Simulation summary

## orthorhombic ZrW in Cmmm, #65, on the lattice of ZrTa
PBEsol results
transverse speed of sound in a polycrystal: 1.821 km/s
elastic Debye temperature: 227.1 K

## tetragonal ordered AlAs0.5Sb0.5 in P-4m2, #115
PBEsol results
transverse speed of sound in a polycrystal: 2.886 km/s
elastic Debye temperature: 323.2 K

## orthorhombic YTaO4 in Cmmm, #65
PBEsol results
transverse speed of sound in a polycrystal: 3.374 km/s
elastic Debye temperature: 476.2 K

## rhombohedral AuAg in R-3m, #166
LDA results
transverse speed of sound in a polycrystal: 1.459 km/s
elastic Debye temperature: 193.8 K

## rhombohedral InSc5N6 in R32, #155
PBE results
transverse speed of sound in a polycrystal: 3.907 km/s
elastic Debye temperature: 542.4 K

## VHfSi2 in Pmmm
LDA results
transverse speed of sound in a polycrystal: 2.693 km/s
elastic Debye temperature: 369.2 K

## Li3PS2Se2 in P21
PET-OMAD-S (machine-learned potential) results
transverse speed of sound in a polycrystal: 1.923 km/s
elastic Debye temperature: 233.4 K

## cubic perovskite BaNbO3
r2SCAN results
transverse speed of sound in a polycrystal: 3.811 km/s
elastic Debye temperature: 527.1 K

## triclinic ordered Hf0.75Zr0.25O2 in P-1, #2, P-1 order with 46% unlike pairs
MACE-MPA-0 (machine-learned potential) results
transverse speed of sound in a polycrystal: 3.179 km/s
elastic Debye temperature: 463.6 K

## orthorhombic NbAl in Cmmm, #65
r2SCAN results
transverse speed of sound in a polycrystal: 3.494 km/s
elastic Debye temperature: 454.7 K

## In2TeS in Fdd2
PET-MAD-S 1.6 (machine-learned potential) results
transverse speed of sound in a polycrystal: 1.660 km/s
elastic Debye temperature: 177.7 K

## tetragonal ordered AlSb0.8As0.2 in I-4, #82
PBEsol results
transverse speed of sound in a polycrystal: 2.714 km/s
elastic Debye temperature: 296.9 K

## rhombohedral Sc3BiO6 in R32, #155, R3 order with 38% unlike pairs
MACE-MPA-0 (machine-learned potential) results
transverse speed of sound in a polycrystal: 3.323 km/s
elastic Debye temperature: 469.2 K

## Al
PBEsol results
transverse speed of sound in a polycrystal: 3.544 km/s
elastic Debye temperature: 466.9 K
expt.: transverse speed of sound = 3040 m/s (298 K, rolled), Debye temperature = 398 K (fcc)

## orthorhombic ordered Hf0.5Zr0.5N in Fdd2, #43
PET-MAD-S 1.6 (machine-learned potential) results
transverse speed of sound in a polycrystal: 4.053 km/s
elastic Debye temperature: 585.2 K

## Al4As3Sb in Pmm2
PBEsol results
transverse speed of sound in a polycrystal: 3.062 km/s
elastic Debye temperature: 349.8 K